Simulation summary

Formula  Space group  System  Theory  Remark  Result
Cs2AgAuCl2F4  Fmmm  -  hybrid DFT (HSE06)  doubtful: two programs disagree under PBEsol  theoretical bandgap energy 1.55 eV
Zr2VCoCu2  C2/m  -  PET-OMat-S (machine-learned potential)  -  heat of formation -0.10 eV/atom
Ca2LaInSe2S2  P2/m  -  r²SCAN0  -  energy of mixing ΔE_mix (reference states: Ca2LaInSe4 and Ca2LaInS4, both in space group P2/m) 7.922 meV per atom
BaZn3Ga4  P4/mmm  neutral gallium vacancy, vs. pure elements, 32 atoms/cell  SG4  doubtful: it includes the strain energy of another functional's geometry  energy of formation 1.42 eV
Pd3Te2(010)  Ibam  10.9 Å thick film  HSE12  -  work function φ 4.85 eV
Pt3TeS4Se  -  neutral sulfur vacancy (site 2 of 2) in a sheet, 36-site supercell  r²SCAN+rVV10  doubtful  valence band maximum below the vacuum level 5.38 eV
Ti2PtSi2  P4/mbm  -  MGGAC  -  DOS within ~0.2 eV of E_F 0.581 states/eV per atom
LaCo2SiP  I4mm  boron-for-phosphorus substitution, site fraction 1/5  DFT (PBEsol)  -  cell length a 3.819 Å; unit cell dimension c 10.30 Å; average distance from the dopant site to its 4 nearest neighbors 2.010 Å; change in average atomic volume -1.009 %
Sr4Sb2N(100)  I4/mmm  5.0 Å thick film  hybrid DFT (HSE06)  doubtful  DOS within ~0.2 eV of E_F 0.692 states/eV per atom
Sr2AlGeAs  P-1  silicon-for-germanium substitution, site fraction 1/6  hybrid DFT (HSE06)  -  substitution energy E_sub 0.45 eV
RuCo2NiAl4  C2  -  DFT (r2SCAN)  -  DOS within ~0.4 eV of E_F 0.282 states/eV per atom
Pd4Sn  Fdd2  -  hybrid DFT (HSE06)  -  DOS within ~0.2 eV of E_F 0.354 states/eV per atom
B20 NiSi  P2_13  -  PBEsol+SOC  -  DOS within ~0.4 eV of E_F 0.348 states/eV per atom
CuFeCl3Br  P1  neutral Fe-on-Cu antisite, 24-atom cell  DFT (PBEsol)  -  mean outward displacement of first-shell atoms from the defect site -0.011 Å; max. displacement of host atoms 0.069 Å
Na2LaO6I  R-3  -  hybrid DFT (HSE06)  -  theoretical largest spacing between adjacent energy levels near the Fermi level 4.415 eV; theoretical occupied-unoccupied gap 4.415 eV
SrSeO3  Pnma  (100) surface, 6.2 Å film  r²SCAN+D3(BJ)-ATM  -  surface energy γ 0.42 J/m^2
Fr5HF4  I4/m  -  DFT (PBEsol)  -  average volume per atom 28.9 Å3/atom
LaZnAl  C2/m  -  DFT (PBEsol)  -  average volume per atom 22.2 Å3/atom
BiSbSe3  Pmn2_1  -  HSEsol  -  conduction-band effective mass 0.31 m0
HfFe4Al8  I4/mmm  gallium-for-aluminum substitution (12-fold site), site fraction 1/32  DFT (PBEsol)  -  cell length a 8.491 Å; unit cell dimension c 4.919 Å; average distance from the dopant site to its 12 nearest neighbors 2.679 Å; change in average atomic volume -0.049 %
CrFe3Sb4  P-3m1  -  MACE-MPA-0 (machine-learned potential)  -  heat of formation 0.05 eV/atom
Cs2PdAuO4  Amm2  neutral palladium vacancy, 32-site supercell  r²SCAN+SOC  -  DOS within ~0.4 eV of E_F 0.649 states/eV per atom
K2CdSnS4(001)  I-42m  10.1 Å thick film  DFT (PBEsol)  -  surface energy γ 0.82 J/m^2
LaCoGe2(001)  Cmcm  8.4 Å thick film  hybrid DFT (HSE06)  -  work function φ 4.02 eV